amorphous AlF₃ (a-AlF₃), ligand transfer F* + Al(CH3)3 → CH3* + AlF(CH3)2, which hands CH3 to a top Al atom (originally bonded to 5 F), lateral cell area of 1.39 nm²
functional: HSE06-D3(BJ)//r²SCAN+rVV10
remark: not checked against measurements; one site of one small amorphous model
energy of the deepest minimum found relative to the separated reactants: -2.45 eV
reaction energy from the strongest-bound state located to the separated products: 2.21 eV

HfF₄ surface with (1̄11) orientation, ligand transfer F* + HCl → Cl* + HF, which hands Cl to a top Hf atom (originally bonded to 6 F), lateral cell area of 1.78 nm²
functional: ωB97M-V//r²SCAN+rVV10
remark: not checked against measurements
energy of the deepest minimum found relative to the separated reactants: -0.52 eV
reaction energy from the strongest-bound state located to the separated products: 0.73 eV

amorphous HfO₂ surface with an F coverage of 6.7 nm⁻², ligand transfer F* + GaCl3 → Cl* + GaFCl2, which hands Cl to a top Hf atom (originally bonded to 5 F and 1 O), lateral cell area of 1.19 nm²
functional: RPBE//r²SCAN+rVV10
remark: not checked against measurements; one patch of a glass that a learned potential made; the surface is metastable, as it has a lower form
energy of the deepest minimum found relative to the separated reactants: -0.14 eV
reaction energy from the strongest-bound state located to the separated products: 0.77 eV